First-principles data

At the rev-vdW-DF2 level, solid Fe(C7H9O)(C5H5) (C7H9O has SMILES CC(O)c1cc[cH-]c1) (molecular solid, I41cd, 8 f.u. per primitive cell) shows an average length of the Fe–C bonds of 2.037 Å, a closest approach of oxygen and hydrogen atoms in different molecules of 1.64 Å, a closest approach of carbon and hydrogen atoms in different molecules of 2.56 Å and a closest intermolecular O···O contact of 2.65 Å.